Computed values

According to r2SCAN+D3(BJ), orthorhombic ordered Rb₀.₅Na₀.₅Mg₀.₂₅Zn₀.₇₅As (Fmm2) (pressure: 1.5 GPa) has a calculated smallest direct gap of 0.931 eV.

At the B1WC level, monoclinic PtClBr₃ (Cc) shows a calculated smallest direct gap of 2.171 eV.

According to HSE06 hybrid DFT, trigonal ordered KSnP₀.₅Sb₀.₅ (P3m1) has a calculated smallest direct gap of 0.539 eV.

According to HSE06 hybrid DFT, monoclinic Li₃AgSn₂O₆ (P2₁) has a calculated smallest direct gap of 1.925 eV.